[optB88-vdW] ordered Ta₀.₅Nb₀.₅N in P6̄m2, hexagonal, (112̄0) facet, 8.9-Å-thick slab: vacuum work function = 4.28 eV
[GGA-PBE] CN₂Nb₂Ta in Immm, orthorhombic, (001) facet, 4.7-Å-thick slab: vacuum work function = 3.53 eV
[r²SCAN] Ge₂NiPt in P2₁/c, monoclinic, (010) facet, 14.8-Å-thick slab: vacuum work function = 4.74 eV
[GGA-PBE] HfSTe, freestanding sheet (remark: doubtful): vacuum work function = 4.59 eV
[r²SCAN] ThCr2Si2-type As₂BaRh₂, (101) facet, 7.7-Å-thick slab: vacuum work function = 3.77 eV
[GGA-PBEsol] orthorhombic platinum silicide, (100) facet, 8.4-Å-thick slab: vacuum work function = 5.01 eV; vs experiment: PtSi (Pnma): work function 4.97 eV
[GGA-PBEsol] CoFeSi₄ in R3̄m, rhombohedral, (112̄0) facet, 3.8-Å-thick slab (remark: doubtful): vacuum work function = 4.84 eV
[GGA-PBEsol] tantalum disulfide, neutral point defect V_Ta in a sheet, simulation box of 36 atoms: vacuum work function = 5.32 eV